DFT results

At the r2SCAN level, the 119Sn Mössbauer spectrum of BaIn3Sn (Imm2) shows a δ(Sn) relative to CaSnO3 or SnO2 of 2.04 mm/s, an electric quadrupole splitting at the tin nucleus of -0.17 mm/s, a V_zz at the Sn nucleus of 1.96 ×10²¹ V/m² and an EFG asymmetry (Sn) of 0.52.